Q: What does r2SCAN+U give for BaCaVO9P2(100) surface (space group P21/c) (terminated by half a plane of O, with half a plane of O and O beneath, from the bulk band edges)?
A: The E_vac − E_VBM is 7.05 eV.

Task: estimate the HSE06 result for the (111) surface plane of lanthanum yttrium oxide (LaY7O12) (space group I212121) (terminated by 3 O, with 3 O and 3 O beneath, from the bulk band edges).
Answer: E_vac − E_VBM 6.50 eV

Q: What does r2SCAN+rVV10 give for the (001) surface of Ge4Se3S (space group P-1) (ending in 2 Ge over SeS, from the bulk band edges)?
A: The E_vac − E_VBM is 4.89 eV.

Q: What does r²SCAN give for Hf2As2O12S(010) surface (space group Cc) (terminated by half a plane of Hf, with O, 3 O, 2 O, 2 O, AsS, 3 O and O beneath, from the bulk band edges)?
A: The E_vac − E_VBM is 8.43 eV.

Q: What does r2SCAN+rVV10 give for C2H3CuN4S(101) surface (space group P21/c) (terminated by H (out of NH), with H (out of NH), C (out of CHS), HS (out of CHS), N (out of NH), CuCN, N, N (out of NH) and NH beneath, from the bulk band edges)?
A: The E_vac − E_VBM is 4.40 eV.

Q: What does r²SCAN give for potassium fluorohafnate(111) surface (space group Fm-3m) (KF3-terminated, with Hf beneath, from the bulk band edges)?
A: The E_vac − E_VBM is 8.84 eV.

Q: What does r²SCAN give for the (110) surface of chalcopyrite InGaP2 (space group I-42d) (ending in P over InGa, from the bulk band edges)?
A: The E_vac − E_VBM is 5.44 eV.

Task: estimate the r²SCAN result for WNa5O4N(110) surface (space group Cmc21) (NaO-terminated, with NaO and NaWO beneath, from the bulk band edges).
Answer: E_vac − E_VBM 4.66 eV

Q: What does HSE06 give for zinc difluoride(011) surface (space group Pbcn) (F-terminated, with Zn beneath, from the bulk band edges)?
A: The E_vac − E_VBM is 9.46 eV.

Q: What does r2SCAN+rVV10 give for the (001) surface of C12H12BN8Tl (space group P-1) (ending in H (out of NH) over half a plane of C2H2, C, H, N (out of NH) and Tl, from the bulk band edges)?
A: The E_vac − E_VBM is 5.49 eV.

Q: What does HSE06 give for the (10-10) surface of IrF3 (space group R-3c) (ending in IrF3 over IrF3, from the bulk band edges)?
A: The E_vac − E_VBM is 7.08 eV.

Task: estimate the HSE06 result for monoclinic silver(I) carbonate(10-1) surface (terminated by 2 O, with C beneath, from the bulk band edges).
Answer: E_vac − E_VBM 5.89 eV

Q: What does r²SCAN give for MgBa3GeN4(011) surface (space group Pnna) (terminated by half a plane of MgN2, with Ba beneath, from the bulk band edges)?
A: The E_vac − E_VBM is 2.60 eV.

Task: estimate the r²SCAN result for the (10-11) surface of Sr3ZnTa2O9 (space group P-3m1) (ending in half a plane of ZnO2 over SrO, from the bulk band edges).
Answer: E_vac − E_VBM 5.96 eV

Task: estimate the HSE06 result for RbSb2PO12S2(001) surface (space group P-1) (terminated by half a plane of O, with S, 2 O, half a plane of O and Rb beneath, from the bulk band edges).
Answer: E_vac − E_VBM 8.96 eV

Q: What does HSE06 give for Pr(HPO3)(H2PO2)·2H2O(001) surface (space group P212121) (H-terminated, with H and H beneath, from the bulk band edges) (remark: 4f levels left out)?
A: The E_vac − E_VBM is 7.28 eV.

Task: estimate the r2SCAN+U result for the (011) surface plane of zinc nickel oxide (Zn2Ni11O13) (space group Immm) (terminated by half a plane of Ni, with O, Ni, O, Zn, O, Ni, O, Ni, O, Ni, O and Ni beneath, from the bulk band edges).
Answer: E_vac − E_VBM 5.29 eV

Q: What does HSE06 give for La5O2NS4(201) surface (space group C2/m) (S-terminated, with O beneath, from the bulk band edges)?
A: The E_vac − E_VBM is 5.39 eV.

Q: What does HSE06 give for disodium diselenide(10-11) surface (space group P63/mmc) (terminated by half a plane of Na, with Na and Se beneath, from the bulk band edges)?
A: The E_vac − E_VBM is 3.74 eV.

Task: estimate the r²SCAN result for GaCuSeS(11-1) surface (space group Cc) (S-terminated, with Ga beneath, from the bulk band edges).
Answer: E_vac − E_VBM 5.30 eV

Task: estimate the HSE06 result for the (110) surface plane of gallium aluminum nitride (GaAlN2) (space group I-42d) (GaAlN2-terminated, with GaAlN2 beneath, from the bulk band edges).
Answer: E_vac − E_VBM 6.71 eV

Task: estimate the HSE06 result for Sn4Se3S(102) surface (space group Pm) (Se-terminated, with Se and 2 Sn beneath, from the bulk band edges).
Answer: E_vac − E_VBM 5.09 eV

Task: estimate the HSE06 result for AlAgTeSe(010) surface (space group Cc) (AgTe-terminated, with AlSe beneath, from the bulk band edges).
Answer: E_vac − E_VBM 5.92 eV

Task: estimate the r2SCAN+rVV10 result for arsenic(V) sulfide(100) surface (space group Fdd2) (terminated by S (out of AsS), with As (out of AsS) and S beneath, from the bulk band edges).
Answer: E_vac − E_VBM 6.08 eV

Task: estimate the r²SCAN result for the (001) surface of Li3Sr2NbN4 (space group Pnnm) (ending in Li2SrN2 over Li2Sr2Nb2N4, from the bulk band edges).
Answer: E_vac − E_VBM 3.03 eV

Q: What does HSE06 give for NbCu3SeS3(10-11) surface (space group R3m) (terminated by half a plane of Cu, with Se beneath, from the bulk band edges)?
A: The E_vac − E_VBM is 5.20 eV.

Q: What does r2SCAN+rVV10 give for osmium(IV) bromide(001) surface (space group Pbca) (terminated by 2 Br, with Os beneath, from the bulk band edges)?
A: The E_vac − E_VBM is 6.23 eV.

Q: What does r²SCAN give for the (010) surface plane of platinum tin selenide (PtSnSe) (space group Pca21) (Se-terminated, with Pt beneath, from the bulk band edges)?
A: The E_vac − E_VBM is 5.62 eV.

Q: What does HSE06 give for SrMnSe2O6(011) surface (space group P21/c) (O-terminated, with Mn beneath, from the bulk band edges)?
A: The E_vac − E_VBM is 6.39 eV.

Task: estimate the r2SCAN+U result for the (10-10) surface of GaVO3 (space group P63/mmc) (ending in GaO2 over V2O2, from the bulk band edges).
Answer: E_vac − E_VBM 4.85 eV

Task: estimate the r2SCAN+rVV10 result for the (001) surface of MgCdSn2P4 (space group I-4) (ending in half a plane of P over CdSn, from the bulk band edges).
Answer: E_vac − E_VBM 5.58 eV

Q: What does HSE06 give for the (130) surface of ZrSe3 (space group Cmcm) (ending in Se over Se (out of ZrSe), Zr (out of ZrSe), Se and Se, from the bulk band edges)?
A: The E_vac − E_VBM is 5.52 eV.